Simulation summary

gas-phase reaction Ni(CH2CHCH2)Cp → NiHCp + CH2CCH2 by RPBE//PBE0-D3(BJ) (remark: the same calculation in ωB97M-V missed its lab check on main-group barriers; the saddle lies below the separated products; a bond opens before this saddle, over an unknown barrier; the products need a change of spin) => one-step enthalpy of activation, 298 K 121.5 kJ mol⁻¹
gas-phase reaction MoOF4 + SiH(NH2)3 → MoH(O)F3 + SiF(NH2)3, second reactant: a molecular model of a hydride on nitride; surface modeled: silicon nitride by PW6B95-D3(BJ)//ωB97X-D3(BJ) (remark: not checked against measurements; another of the model's groups binds in the highest saddle, which may lie too low) => enthalpy of the singlet transition state relative to the separated reactants at 298 K 3.4 kJ mol⁻¹
gas-phase reaction Zr(NMe2)3(OMe) → ZrH(NMe2)3 + HCHO by r2SCAN-D4//PBE0-D3(BJ) (remark: not checked against measurements; the saddle lies below the separated products) => Δ‡H at 298 K (one step) 235.3 kJ mol⁻¹
gas-phase reaction Ru(C2H5)Cp(CO)2 → RuHCp(CO)2 + C2H4 by rev-vdW-DF2//PBE0-D3(BJ) (remark: the same calculation in ωB97M-V missed its lab check on main-group barriers; a bond opens before this saddle, over an unknown barrier) => one-step enthalpy of activation, 298 K 184.0 kJ mol⁻¹